NbMnCoGa, (110)-oriented film, ≈10 Å thick, Co → Rh substitution at the outermost Co sites by GGA-PBEsol -> work function 4.58 eV
Zr₂Pt₂Ga (space group C2/c, #15), (100) surface, 4.4 Å thin film by DFT-LDA -> work function 3.46 eV
Hf2CSn (space group R3m), (11-20) surface, 6.6 Å film by DFT-LDA -> work function 3.82 eV
Nb₆Mo₅Ge (space group Immm, #71), (001) surface, 6.8 Å thin film by r2SCAN+SOC -> work function 4.82 eV
Ta2W3Mo2, (10-11) film, about 11 Å thick (on the ordered crystal's own axes) by DFT-LDA -> work function 3.67 eV
V₂MoO₆ (space group P4₂/mnm, #136), (100) surface, 9.3 Å thin film by WC -> work function 5.54 eV
Hf2Zr2NbN5 (space group Imm2), (010) surface, 4.5 Å film by r²SCAN -> work function 2.84 eV
CaCuZnAl (space group R3m, #160), (11-20) surface, 4.2 Å thin film by r2SCAN+D3(BJ) -> work function 3.77 eV
ZrFe₄Si₂ (space group P4₂/mnm, #136), (001) surface, 3.7 Å thin film by GGA-PBEsol -> work function 4.78 eV
Ba₂Ag₆In (space group P-3m1, #164), (10-10) surface, 10.9 Å thin film by GGA-PBEsol -> work function 2.47 eV
CrRh (space group Cmmm, #65), (100) surface, 8.6 Å thin film by vdW-DF-C09 -> work function 4.69 eV
GdPt₂Si₂ (space group P4/nmm, #129), (100) surface, 8.3 Å thin film by HSEsol -> work function 4.37 eV